| Compound | Space group | Method | E_f [eV per atom] |
|---|---|---|---|
| TeSeO | P21/m | r²SCAN+rVV10 | -0.49 |